First-principles data

hybrid DFT (HSE06) gives the (0001) surface plane of Co (cobalt) (P6/mmm) (11.2-Å-thick slab) a calculated energy band gap of 0.00 eV. As measured, bulk Co (phase not stated) has a band gap of 0 eV (a metal, no gap).